Q: What does hybrid DFT (HSE06) give for the Ba 3d5/2 core level of BaCu2S2 (barium copper sulfide) (#62)?
A: The VBM-referenced binding energy (BE) is 775.32 eV.